Calculated properties

| Crystal | Case | Functional | Remark | Result |
|---|---|---|---|---|
| initially bare cubic TaN(100), then modified (added Cl: 2.6 per nm²) | recoil ejection of Cl from the surface, kick along the outward normal to the Cl atom, which has 1 Cl-Ta bond to the surface and is outermost, 0.77 nm² cell at 0 K, one trajectory after a recoil of 4.657 eV | r2SCAN molecular dynamics | the fragment may still share charge with the slab where its flight was stopped | Cl height change z(10.4 fs) − z(0) 0.51 Å; Cl height change z(22.91 fs) − z(0) 1.04 Å; Cl height change z(37.71 fs) − z(0) 1.57 Å; Cl height change z(51.62 fs) − z(0) 2.01 Å; Cl height change z(71.27 fs) − z(0) 2.56 Å |
| rearranged form of amorphous SiO2 with free OH, then modified (added HCl: 0.7 per nm²) | recoil ejection of Cl from the surface, kick along the outward normal to the Cl atom, which has 1 Cl-Si bond to the surface and lies 0.33 Å below the highest atom, 1.45 nm² cell at 0 K, one trajectory after a recoil of 6.906 eV | r2SCAN molecular dynamics | a learned potential made the glass | Cl height change z(8.74 fs) − z(0) 0.52 Å; Cl height change z(17.74 fs) − z(0) 1.01 Å; Cl height change z(29.74 fs) − z(0) 1.56 Å; Cl height change z(41.74 fs) − z(0) 2.01 Å; Cl height change z(59.74 fs) − z(0) 2.53 Å; Cl height change z(80.74 fs) − z(0) 3.03 Å |
| H-passivated Si(110) (initially one H per top-layer Si) with HCl added at a coverage of 0.8 nm⁻² | recoil ejection of Cl from the surface, kick along the outward normal to the Cl atom, which has 1 Cl-Si bond to the surface and lies 0.85 Å below the highest atom, 1.25 nm² cell at 0 K, one trajectory after a recoil of 5.128 eV | r2SCAN molecular dynamics | - | Cl height change z(10.04 fs) − z(0) 0.51 Å; Cl height change z(21.86 fs) − z(0) 1.05 Å; Cl height change z(35.03 fs) − z(0) 1.54 Å; Cl height change z(50.43 fs) − z(0) 2.01 Å; Cl height change z(72.43 fs) − z(0) 2.54 Å; Cl height change z(96.63 fs) − z(0) 3.02 Å |